DFT results

HSE06 + spin-orbit coupling gives the Al0.4375Ga0.5625N/Al0.6875Ga0.3125N heterojunction (substrate: GaN(0001)) a conduction band discontinuity ΔEc (positive if higher in Al0.6875Ga0.3125N) of 0.319 eV, a calculated bandgap of Al0.4375Ga0.5625N of 4.003 eV and a calculated bandgap of Al0.6875Ga0.3125N of 4.447 eV.

a dielectric-dependent hybrid + spin-orbit coupling gives the CaTiO3/Ba0.5Pb0.5TiO3 heterojunction (substrate: SrTiO3(001)) (remark: this method failed a lab check: barrier for electrons) a conduction band discontinuity ΔEc (positive if higher in Ba0.5Pb0.5TiO3) of -0.387 eV.